Simulation summary

YInTe3 in #40 / r2SCAN+rVV10 / volume per atom 38 Å³/atom
KGaSb4 in #62 / r2SCAN+rVV10 / volume per atom 32 Å³/atom
Ni15RhGe4 in #123 / r²SCAN / volume per atom 11 Å³/atom
Pb3SnO8 in #71 / r²SCAN / volume per atom 14 Å³/atom
PbYCuS3 in #62 / r2SCAN+rVV10 / volume per atom 21 Å³/atom
CuGeAsS in #160 / r2SCAN+rVV10 / volume per atom 20 Å³/atom
K2Ba2Pt in R-3m / r²SCAN / volume per atom 57 Å³/atom
stannite-type Cu2ZnSiTe4 / r²SCAN / volume per atom 27 Å³/atom
Sr4Mo3O10 in I4/mmm / r2SCAN+rVV10 / volume per atom 13 Å³/atom
Al2SnO4F2 in #62 / HSE06 / volume per atom 11 Å³/atom
FeAlSi in #107 / r²SCAN / volume per atom 12 Å³/atom
Sc2Ge2O7 in #11 / r²SCAN / volume per atom 12 Å³/atom
Dy2YTaO7 in #63 / HSE06 / volume per atom 13 Å³/atom
Ca3Ge3V2O12 garnet / r²SCAN / volume per atom 12 Å³/atom
La3BiO6 in #63 / r²SCAN / volume per atom 18 Å³/atom
RbAuPb2 in #63 / r²SCAN / volume per atom 33 Å³/atom